{"compound": "non-crystalline SiO2 with 4.1 surface OH groups per square nanometer", "system": "tricarbonyl(trimethylenemethane)ruthenium adsorbed on a full inhibitor layer of HCOOH (bound by HCOOH + OH* → CHO2* + H2O; 4.1 per nm²), less one molecule per cell,, 1.45 nm² cell", "method": "transition-state theory on HSE06-D3(BJ)//r2SCAN+rVV10", "remark": "not checked against measurements; one patch of a glass that a learned potential made; the slab has a lower form; with estimated vibrations", "Arrhenius activation energy of molecular desorption (250 °C) [eV]": 0.48, "log10 of the rate constant of molecular desorption in s⁻¹ (150 °C)": 11.9, "log10 of the rate constant of molecular desorption in s⁻¹ (250 °C)": 13.0}